DFT results

1. LaSiBO5 stillwellite (P31, no. 144), H interstitial: HSE06 hybrid DFT transition level (+/−) above E_v 4.16 eV, transition level (+/−) below E_c 3.02 eV
2. rutile SnO2, vacancy-mediated Zr diffusion on the Sn sublattice, charge state -4: HSE06 hybrid DFT 3D migration barrier 3.45 eV, highest transition state energy for dopant hopping 3.45 eV
3. KH4F5 (I41/a, no. 88), K vacancy defect, at the defect's most favorable μ limit: r2SCAN with HSE06 band edges (remark: further charges may be stable) E_form (E_F at midgap) -0.10 eV
4. β-Si3N4, complex formed by Mg replacing Si and an O interstitial: r2SCAN meta-GGA (remark: the host may rearrange around Mg_Si–O_i(-4); Mg_Si–O_i(-4) may not be converged; Mg_Si–O_i can rearrange into a lower defect) transition level (2−/4−) above E_v 2.76 eV
5. Cd2Ge2As3P (C2), (110) surface, ending in half a plane of As over Cd: r2SCAN+rVV10 average surface energy 0.80 J/m², directionally averaged mean tensile surface stress f 1.9 N/m
6. PbAs2O6 (P-31m), Cl on O's site, in the growth that favours it most: r2SCAN with HSE06 band edges (remark: further charges may be stable) E_form (E_F at midgap) 2.40 eV
7. bixbyite Y2O3, N interstitial migration, charge state -3: RPA+ on r2SCAN's orbitals (remark: In r2SCAN a form with the displaced host atom further from the guest, or the host further rearranged, lies up to 0.3 eV below the lowest compact form; this method missed its lab check) 3D migration barrier 2.14 eV
8. HgCu2SiTe2Se2 (C2, no. 5), (100) slab, top layer a half layer of Cu, then Te, from the bulk band edges: r2SCAN+rVV10 ionization potential 4.6 eV
9. Pd3CaBa2O6 (Fmmm, no. 69), neutral O vacancy defect, Wyckoff position 32p (0.19, 0.12, 0.4), O-rich conditions: r2SCAN meta-GGA defect formation energy 3.1 eV
10. Zn2TeS (Cm, no. 8), Te-on-S antisite, Wyckoff position 2a at (0.92, 0, 0.28), chemical potentials most favourable to the defect: r2SCAN with HSE06 band edges E_form (E_F at midgap) -0.07 eV
11. Zr(S0.872O0.128)2 (P-3m1, no. 164), chemically disordered alloy: HSE06 hybrid DFT theoretical E_g (with SOC) 1.94 eV, lowest direct bandgap E_g^dir at the computed k-points 2.74 eV, theoretical band gap bowing parameter 3.05 eV
12. Sr0.375Ba0.625Gd2O4 (Pnma, no. 62), chemically disordered alloy: r2SCAN meta-GGA mixing enthalpy ΔH_mix 4.3 meV atom⁻¹, Ω (regular solution model) 0.130 eV per shared site, net spin magnetic moment per atom 0.00 Bohr magnetons per atom, ρ 7.47 g cm⁻³, relative volume deviation from Vegard's law 0.2 %
13. P2Te4O13 (P21/c, no. 14): r2SCAN+rVV10 exfoliation energy per unit area 61.2 meV/Å^2, exfoliation energy 87 meV atom⁻¹, exfoliation energy without layer relaxation 80.2 meV/Å^2, ionisation energy of the monolayer 8.55 eV
14. Pd2Ni3 (R-3m, no. 166), (10-11) slab, top layer a half layer of Ni, then Pd, Ni and Ni: r2SCAN meta-GGA outward shift δz of outer Ni atoms with respect to mid-slab -0.55 angstrom
15. chalcopyrite AgGaS2 (I-42d), N on S's site: r2SCAN with HSE06 band edges zero-phonon energy for electron capture at a centre of charge 0 1.54 eV, Franck-Condon shift d_FC for capture of an electron by a center of charge 0 0.17 eV, mean phonon energy of the q → q − 1 electron-capture transition with q = 0 42 meV, lower bound on the Huang–Rhys factor S for electron capture in charge state 0 4.2, classical barrier for nonradiative electron capture in the 0 charge state 2.67 eV, photoluminescence peak energy for radiative recombination of a conduction-band electron with the defect in charge state 0 1.37 eV
16. TaInZn2N4 (Pmn21, no. 31), (120) slab, top layer ZnN, then In, N and ZnN, from the bulk band edges: HSE06 hybrid DFT EA 3.0 eV